DFT results

## Sr₂MgCu [P4mm]
DFT-r2SCAN results
resistivity–mean free path product in the basal plane: 22.08 10⁻¹⁶ Ω m²
(ρλ)_c: 17.34 10⁻¹⁶ Ω m²

## ordered Hf₀.₅Zr₀.₅WV₂Ge₂ [I4mm]
vdW-DF3-opt2 results
cell volume per atom: 15.3 Å3/atom

## Mg₂HgN₂ [C2/m]
DFT-HSE06 results
compression modulus: 84 GPa

## Cu2Ag [Fd-3m]
PET-OMat-S (machine-learned potential) results
lowest zone-center optical phonon frequency (negative if imaginary): 64.49 cm-1

## ordered Zr₀.₅Ti₁.₅CS [P3m1]
DFT (LDA) results
near-Fermi-level density of states (DOS, window half-width ≈ 0.2 eV): 0.232 states/eV per atom

## ordered Si₀.₅Ge₀.₅ [P6₃mc], +0.5% equibiaxial strain in (101̄0)
DFT-PBEsol results
lowest zone-center optical phonon frequency (negative if imaginary): 61.51 cm-1

## MgNi [P4/mmm]
DFT-HSE06 results
cell volume per atom: 13.7 Å3/atom

## Lu2Te3 [P21/m]
DFT-r2SCAN results
remark: without LO-TO splitting
highest optical phonon frequency at Γ: 163 cm-1

## Ag4Si [Cmmm]
PET-MAD-S 1.6 (machine-learned potential) results
ΔH_f: 0.17 eV per atom

## LiIrSe₂ [R3̄m], -3% equibiaxial strain in (112̄0)
revPBE0 results
theoretical bandgap: 2.17 eV

## TaTi3C4 [Cmmm]
DFT-PBEsol results
near-Fermi-level density of states (DOS, window half-width ≈ 0.2 eV): 0.239 states/eV per atom
polycrystalline shear modulus in the Voigt-Reuss-Hill approximation: 212.7 GPa
E_VRH: 511.4 GPa
Poisson's ratio from the Hill-averaged bulk and shear moduli: 0.202
aggregate compressional wave velocity V_P: 8.661 km s⁻¹
S-wave velocity of the polycrystalline material: 5.291 km s⁻¹

## Ca2EuZn2Ga [I4/mmm]
DFT-r2SCAN results
compression modulus: 38 GPa